Calculated properties

compound, symmetry, case, theory, conduction band minimum below the vacuum level [eV]
SbF₅, C2/c, "(1 1 0) surface plane, F-terminated, with F, F, F and F beneath, from the bulk band edges", HSE06, 5.82
Ba5Mo2O10, Cc, "(010) surface, ending in half a plane of Ba4O2 over O, from the bulk band edges", r2SCAN+U, 1.31
Mn₂Nb₂O₇, C2/m, "(0 1 0) surface plane, Mn-terminated, with 2 O beneath, from the bulk band edges", r2SCAN+U, 3.38
Ag₂PtF₆, R-3, "(10-11) surface plane, F-terminated, with Ag beneath, from the bulk band edges", HSE06, 3.87